Computed values

crystal	symmetry	system	theory	remark	work function [eV]
intermetallic Rh7Ni2(10-10) surface	P-31m	7.9 Å thick layer	DFT-HSE06	doubtful	4.50
intermetallic Zn2In3(100) surface	P4/mbm	3.6 Å thick layer	r2SCAN+SOC	doubtful	3.99
PbSn2S3	P-3m1	(11-20) surface, 6.1 Å film	TASK	-	3.59
magnesium zinc silicide (Mg2ZnSi)	Amm2	(010) surface plane, 7.8 Å thick layer	DFT-r2SCAN	-	4.09
intermetallic VMo(010) surface	Pmmn	13.0 Å thick layer	DFT-PBEsol	-	4.73
titanium vanadium arsenide (TiVAs)	P4/nmm	(100) surface plane, 7.1 Å thick layer	MS0	-	3.94
intermetallic Fe2CoPdNi2(100) surface	C2/m	3.8 Å thick layer	DFT-r2SCAN	-	3.99
IrF3	R-3c	(10-10) surface, 4.3 Å film	DFT-HSE06	doubtful	7.97